Simulation summary

formula & space group & system & functional & formation energy [eV per atom] & lab value \\
\hline
CuHf2O5 & P21, no. 4 & - & DFT-r2SCAN & -2.95 & - \\
DyMnSi & Pnma, no. 62 & - & DFT-r2SCAN & -0.67 & - \\
YMg3AsP2 & C2/m, no. 12 & - & r2SCAN+rVV10 & -1.06 & - \\
ErMn2Si2 & I4/mmm, no. 139 & - & DFT-r2SCAN & -0.64 & - \\
GaSi2Sb & P-421m, no. 113 & - & r2SCAN+rVV10 & -0.03 & - \\
Pa2CoC2 & I4/mmm, no. 139 & - & DFT-r2SCAN & -0.48 & - \\
NaZn2 & Fd-3m & - & DFT-r2SCAN & -0.04 & - \\
Co2Sb2O5 & P-1, no. 2 & - & r2SCAN+U+rVV10 & -1.36 & - \\
Mg2RhPt & Fm-3m & - & DFT-r2SCAN & -0.74 & - \\
MnCrOF2 & P1, no. 1 & - & r2SCAN+U & -2.47 & - \\
FeTeSe & Pmn21, no. 31 & - & DFT-r2SCAN & -0.16 & - \\
manganese trifluoride (MnF3) & P6/m, no. 175 & - & r2SCAN+U+rVV10 & -2.73 & MnF3 (C2/c): formation enthalpy -1071.1 kJ/mol (298 K) \\
CsRb2TlAt4 & P4/mmm, no. 123 & - & r2SCAN+rVV10 & -1.29 & - \\
Co2IrSn & Cmcm, no. 63 & non-spin-polarized & DFT-r2SCAN & 0.21 & - \\
SrW5Ge3 & P-1, no. 2 & - & DFT-r2SCAN & -0.08 & - \\
Sr2MgIrO6 & Fm-3m, no. 225 & - & DFT-r2SCAN & -2.32 & - \\